Simulation summary

Q: What does vdW-DF-cx give for a Se atom occupying a S lattice site (8-fold site) in Cu4 K1 S3 (P4/mmm, no. 123) (1 in every 12 substituted) (remark: doubtful)?
A: The mean density of states in a window of roughly ±0.4 eV centred on E_F is 0.384 states/eV per atom.

Task: estimate the DFT-PBE result for a neutral W antisite on the Mo site in Ge2 Mo1 Si2 W1 (Amm2, no. 38) (36-atom host supercell, chemical potentials taken from the elemental phases).
Answer: E_form 0.56 eV

Q: What does HSEsol give for Al2 In1 P3 (11-20) (P3m1, no. 156) (thickness t = 5.9 Å)?
A: The EA is 4.85 eV.

Q: What does RPBE give for a Pb atom occupying a Co lattice site in HT-LiCoO2 (1 in every 7 substituted)?
A: The computed largest energy gap near the Fermi level is 0.942 eV and the computed highest occupied to lowest unoccupied eigenvalue gap is 0.000 eV.

Q: What does r2SCAN+D3(BJ) give for a 2D form of 4H-SnSe2 (layer number N = 1)?
A: The IP is 6.28 eV.

Task: estimate the DFT (LDA) result for a neutral Hf-on-V antisite in HfVH4 (R-3m) (24-atom cell, from the pure elements) (remark: doubtful: it includes the strain energy of another functional's geometry).
Answer: E_form -1.30 eV

Task: estimate the DFT-PBE result for fcc LaH3 (110) (thickness t = 9.8 Å).
Answer: z_max − z_min of the slab's atomic positions 8.219 Å and shortest interatomic distance 2.192 Å

Task: estimate the DFT-PBEsol result for Cu1 In1 O2 (11-20) (R3m, no. 160) (thickness t = 3.4 Å).
Answer: surface energy 0.64 J/m2

Task: estimate the SevenNet-0 (machine-learned potential) result for a neutral As antisite on the B site in As4 B1 Ga3 (P-43m, no. 215) (32-atom host supercell, chemical potentials taken from the elemental phases).
Answer: E_form 0.32 eV

Q: What does DFT (r2SCAN) give for L12 LaSn3 (Pm-3m)?
A: The mean density of states in a window of roughly ±0.4 eV centred on E_F is 0.534 states/eV per atom.

Task: estimate the DFT (LDA) result for Hg2 S1 Se2 Te1 Zn2 (11-20) (R3m, no. 160) (thickness t = 10.7 Å).
Answer: computed E_g 0.76 eV

Q: What does DFT-PBE give for a neutral Al antisite on the Ga site (site 1 of 6) in Al1 As6 Ga6 Sb1 (P1, no. 1) (28-atom host supercell, chemical potentials taken from the elemental phases) (remark: doubtful: it includes the strain energy of another functional's geometry)?
A: The E_form is -0.21 eV.

Experimentally, the (001) surface of Ag (Fm-3m) has a work function of 4.64 eV (fcc, single crystal, (001) face).
Task: estimate the DFT-PBEsol result for Ag (001) (thickness t = 8.1 Å).
Answer: E_vac − E_F 4.33 eV

Q: What does DFT (r2SCAN) give for a slab model of the (110) surface of Co2 Mn1 Si1 (roughly 8 Å in thickness, outermost Co sites occupied by Rh)?
A: The magnetic moment per atom is 1.20 Bohr magnetons per atom.

Task: estimate the DFT-PBEsol result for K2 Nb1 O6 Ta1 (Fm-3m, no. 225).
Answer: lattice constant a 7.976 Å

Task: estimate the DFT (LDA) result for Cd1 Sb2 Zr1 (P3m1, no. 156) (remark: doubtful: it includes the strain energy of another functional's geometry).
Answer: E_form -0.08 eV atom⁻¹